DFT results

* wurtzite AlN (space group P63mc), W on Al's site, charge 0, spin 3/2, about Cs symmetry, nucleus: N with 3 Al at 1.87 to 1.89 Å and 1 W at 2.00 Å, 2.0 Å from the atom with the most spin, mean of 2 alike: hybrid DFT (HSE06) (remark: the ground state is unsure) ¹⁴N isotropic hyperfine coupling constant -0.41 MHz, ¹⁴N dipolar HFCC A_dip (A∥ = A_iso + 2A_dip) 1.28 MHz, e²Qq/h (¹⁴N) -0.57 MHz, quadrupolar asymmetry parameter η_Q 0.27, Voronoi atomic spin population ρ 0.122 electrons, l = 1 component of the spin population in the atom's PAW sphere 0.033 electrons